Rb₃U₂PuTe₆ (C2/m) was studied in r2SCAN+rVV10, where its electrons per atom (filled shells, Pu 5f) equals 5.4, its band centre from the valence band top (filled shells, Pu 5f) equals -0.94 eV, its electrons per atom (filled shells, Te 5s) equals 1.7, its band centre from the valence band top (filled shells, Te 5s) equals -10.87 eV, its electrons per atom (filled shells, Te 5p) equals 4.7 and its band centre from the valence band top (filled shells, Te 5p) equals -2.53 eV.